Calculated properties

formula & case & theory & remark & log10 k$_f$(200 °C) in s⁻¹ & log10 k$_f$(300 °C) in s⁻¹ & log10 k$_f$(400 °C) in s⁻¹ & decadic logarithm of the reactive sticking coefficient at 300 °C in the absence of blocking by the layer \\
\hline
reaction CoCp(CO)2* → CoCp(CO)* + CO* on Co/Si-terminated CoSi(100) precovered with 15.4 H per nm² & supercell area of 1.56 nm² & harmonic transition-state theory on r2SCAN+rVV10//rev-vdW-DF2 & the same calculation in rev-vdW-DF2 missed its lab check on clean surfaces' barriers; the barrier may be too high, as the path starts above the reactants' lowest state; the slab's lower magnetic state isn't used; may be too fast, as any rise to the separated fragments isn't counted & 5.4 & 6.6 & 7.5 & 0.0 \\